Calculated properties

Within DFT (r2SCAN), tetragonal In4Hf3 (P4/mbm, no. 127) is found to have a Drude plasma frequency of 2.18 eV, a root mean square (RMS) electron velocity on the Fermi surface of 2.36 ×10⁵ m/s, a ρ0 × λ of 27.7 ×10⁻¹⁶ Ω m², a minimum plasma frequency of 2.01 eV, a plasma frequency along the direction where it is highest of 2.47 eV and a figure of merit ρλ along the optimal transport axis of 24.1 ×10⁻¹⁶ Ω m².